Crystal	Symmetry	Case	Functional	Remark	Result
Ru$_{8}$Ga	I4/mmm	-	PBEsol	-	calculated band gap 0.00 eV
CsRbMgPb	Ama2	-	SCAN+rVV10	doubtful: it includes the strain energy of another functional's geometry	formation energy -0.26 eV/atom
Zr2RuGe2	P4/mbm	-	r2SCAN+SOC	-	density of states within about 0.2 eV of the Fermi level 0.307 states/eV per atom
Zr$_{3}$Pd$_{2}$NiAl$_{3}$	P$\bar{6}$2m	+1% strain along [11$\bar{2}$0], no Poisson relaxation	TPSS	-	density of states within about 0.2 eV of the Fermi level 0.491 states/eV per atom